First-principles data

WC (P-6m2), free-standing 0.87 nm diameter [0001] nanowire, 16 atoms per repeat, as W8C8, 300 K, current along the wire by DFT (r2SCAN) (remark: not checked against measurements; magnetic here, unlike the bulk, perhaps spuriously) -> ballistic conductance at E − EF = -0.2 eV 5.58 G₀, ballistic conductance at E − EF = -0.1 eV 5.18 G₀, ballistic conductance at E − EF = +0.1 eV 8.17 G₀, ballistic conductance at E − EF = +0.2 eV 8.30 G₀
S-exchanged, initially bare w-ZnO(10-10) (3.0 O nm⁻² replaced), 1.34 nm² supercell by r2SCAN+rVV10 -> N_broken (back bonds, per cell) 0.0
Ga-doped polar orthorhombic Hf0.5Zr0.5O2 (Pca2₁) with Ga on 12.5% of cation sites and charge-compensating vacancies on 3.12% of O sites, zero external stress, random alloy modelled by one Hf14Zr14Ga4O62 SQS by DFT-PBEsol (remark: not checked against measurements) -> a lattice parameter 5.244 angstrom, b-axis lattice parameter 5.013 angstrom, c-axis lattice constant 5.056 angstrom
Hf–Os pair (neutral atoms, isolated), lowest potential curve found, separated-atom asymptote set to zero by scalar-relativistic Hartree-Fock (remark: not checked against measurements; lacks spin-orbit coupling, which matters here) -> interaction potential at an internuclear distance of 1.8 Å 3.974 eV, interaction potential at an internuclear distance of 2 Å 1.138 eV